Simulation summary

Task: estimate the r²SCAN result for the (101̄0) facet of NaRhS₂ (P3̄m1) (slab thickness = 9.3 Å).
Answer: theoretical lowest direct band-gap energy E_dir 0.304 eV

Q: What does r²SCAN give for the (101) facet of LaPd₄Sn₂ (I4/mcm) (slab thickness = 11.7 Å)?
A: The average nearest-neighbor distance ⟨dNN⟩ is 2.697 angstrom, the z_max − z_min of the slab's atomic positions is 10.97 angstrom and the minimum distance between any two atoms is 2.610 angstrom.

Task: estimate the HSE06 result for the (010) facet of In₂Al (Fddd) (slab thickness = 7.2 Å) (remark: doubtful: it includes the strain energy of another functional's geometry).
Answer: surface energy 0.54 J m⁻²

Task: estimate the r²SCAN result for the (101̄1) facet of CeAl₂Ge₂ (P3̄m1) (slab thickness = 9.7 Å).
Answer: magnetization M 0.26 μ_B/atom

Q: What does HSE06 give for a neutral As vacancy defect (site 4 of 5) in In₈P₃As₅ (P3m1) (48-site supercell) (remark: doubtful)?
A: The net μ_spin per cell is 1 μB.

Q: What does r²SCAN give for the (110) facet of Co₄PdNi (Amm2) (slab thickness = 5.4 Å)?
A: The magnetization M is 1.48 μ_B/atom.

Q: What does optPBE-vdW give for neutral antisite Ta on the Zr sublattice in Zr₄TaN₄ (I4/m) (36-site supercell)?
A: The average DOS within approximately ±0.4 eV of the Fermi level is 0.329 states/eV per atom.

Task: estimate the PBEsol result for Zr₂TaWC₄ (P2/m).
Answer: average DOS within approximately ±0.4 eV of the Fermi level 0.299 states/eV per atom

Task: estimate the sX-LDA result for the (010) facet of CdTe (Pnma) (slab thickness = 9.5 Å).
Answer: theoretical lowest direct band-gap energy E_dir 1.949 eV
Experimentally, bulk CdTe (F-43m) has a band gap of 1.44 eV (298 K).

Task: estimate the r2SCAN+rVV10 result for neutral antisite Ti on the Mo sublattice (next to 2 Co, 10 Mo and 2 Ti) in TiMo₆Co (C2/m) (24-site supercell).
Answer: average DOS within approximately ±0.4 eV of the Fermi level 0.730 states/eV per atom, spin polarization around the Fermi energy 10.90 %, net μ_spin per cell 6.337 μB and largest local magnetic moment (spin contribution) 1.869 μB

Task: estimate the r²SCAN result for the (001) facet of V₄SbSe₈ (F4̄3m) (slab thickness = 5.1 Å).
Answer: theoretical E_gap 0.00 eV

Q: What does HSE06 give for Ti substituting for Hf in full-Heusler HfNi2Sn (Fm-3m) (1 in 8)?
A: The average DOS within approximately ±0.4 eV of the Fermi level is 0.320 states/eV per atom.

Q: What does PET-OMat-S (machine-learned potential) give for a neutral Mo vacancy defect (site 2 of 3) in W₄Mo₃CrC₈ (Amm2) (32-atom cell, chemical potentials of the pure elements)?
A: The E_f is 5.85 eV.

Task: estimate the PBEsol result for BaRh₂GaAs (I4mm).
Answer: B0 72 GPa

Q: What does mTASK give for YSc₃Ni₄ (R3̄m)?
A: The average DOS within approximately ±0.4 eV of the Fermi level is 0.579 states/eV per atom.

Q: What does LDA give for a neutral Al vacancy defect (next to 1 Al) in Ca₅Al₄ (C2/m) (36-site supercell)?
A: The average DOS within approximately ±0.4 eV of the Fermi level is 0.747 states/eV per atom.

Task: estimate the r²SCAN result for Ni₃Fe₂Cu₃ (Cmmm).
Answer: magnetization M 1.06 μ_B/atom

Q: What does PBEsol give for La4Co2Si3Ge (Cm)?
A: The V/N is 21.6 Å³/atom.

Task: estimate the r2SCAN+SOC result for the (010) facet of Mg₂ZrIr₃ (Cmmm) (slab thickness = 20.1 Å).
Answer: average DOS within approximately ±0.2 eV of the Fermi level 0.415 states/eV per atom

Task: estimate the PBEsol result for Sc₆IrO₁₂ (R3̄) (remark: doubtful: two programs disagree under PBEsol).
Answer: largest local magnetic moment (spin contribution) 1.268 μB

Q: What does HSE06 give for KNaNbOF₅ (P4/nmm)?
A: The theoretical widest band gap in the vicinity of the Fermi level is 6.467 eV and the theoretical energy gap between occupied and unoccupied states is 6.467 eV.

Q: What does AM05 give for a Cd-for-Zn substitution (6-fold site) in ScZn₂ (P6₃/mmc) (substituted fraction x = 1/24)?
A: The average DOS within approximately ±0.4 eV of the Fermi level is 0.879 states/eV per atom.

Q: What does r²SCAN give for Sn substituting for Al in Mo3Al2C (P4132) (1 in 16)?
A: The a is 6.873 angstrom and the change in cell volume per atom is 0.912 %.

Task: estimate the PBEsol result for a Pd-for-Ni substitution (site 2 of 4) in IrCo₅Ni₄ (P3m1) (doped with 25% palladium).
Answer: largest local magnetic moment (spin contribution) 1.754 μB